| crystal | case | method | remark | S(products) − S(reactants) at 298 K and 1 bar [J/(mol K)] | change in zero-point energy on reaction [kJ/mol] |
|---|---|---|---|---|---|
| gas-phase reaction MoOF4 + HOSiH2OSiH2OH → MoO(OSiH2OSiH2OH)F3 + HF | second reactant: a molecular model of a pair of neighbouring silanols; surface modeled: silica | ωB97X-D3(BJ) | the new group bends back onto the metal, which a surface may not allow | -49.9 | -3.5 |
| the gas-phase oxidative addition Ir(acac)(cod) + HI → IrH(acac)(cod)I | acac: acetylacetonate, cod: 1,5-cyclooctadiene | ωB97X-D3(BJ) | - | -155.7 | 16.6 |
| gas-phase addition Ta((CH3)3CN)(N(CH3)2)3 + H2 → TaH((CH3)3CNH)(N(CH3)2)3 | - | ωB97X-D3(BJ) | - | -119.2 | 25.0 |
| vapor-phase conversion of WF6 and CH3 into WF5 and CH3F by an abstraction mechanism | - | ωB97X-D3(BJ) | - | 49.4 | 15.2 |
| gas-phase ligand exchange IrCp(CO)2 + Al(CH3)3 → Ir(CH3)(CO)2 + Al(CH3)2Cp | - | ωB97X-D3(BJ) | - | 25.1 | -1.7 |
| ligand-exchange reaction RuOF4 + SiH3N(CH3)2 → RuO(N(CH3)2)F3 + SiH3F in the gas phase | - | ωB97X-D3(BJ) | - | -1.1 | 0.8 |
| gas-phase abstraction Al(CH3CH(CH3)O)(CH3)2 + CH3 → Al(CH3C(CH3)O)(CH3)2 + CH4 | - | ωB97X-D3(BJ) | - | -3.1 | 3.1 |
| metathesis reaction B(CH3)3 + AlCl3 → BCl(CH3)2 + Al(CH3)Cl2 in the gas phase | - | ωB97X-D3(BJ) | - | 25.4 | -1.7 |